Simulation summary

alpha-alumina, tantalum dopant on an aluminum site, charge 0, spin 1, about C3 symmetry, nucleus: Al with 6 O at 1.81 to 1.99 Å, 3.25 Å from the atom with the most spin, mean of 3 alike by HSE06 hybrid DFT (remark: the isotropic part lacks core polarization) => principal ²⁷Al hyperfine value (smallest in size) 8.15 MHz, principal ²⁷Al hyperfine value (middle in size) 8.70 MHz, principal ²⁷Al hyperfine value (largest in size) 10.4 MHz
wurtzite AlN (P63mc), Os on Al's site, charge +3, spin 1, about C3v symmetry, nucleus: Al with 4 N at 1.86 to 2.01 Å, 3.23 Å from the atom with the most spin, mean of 3 alike by HSE06 hybrid DFT (remark: the isotropic part lacks core polarization) => principal ²⁷Al hyperfine value (smallest in size) 0.31 MHz, principal ²⁷Al hyperfine value (middle in size) 0.61 MHz, principal ²⁷Al hyperfine value (largest in size) 5.46 MHz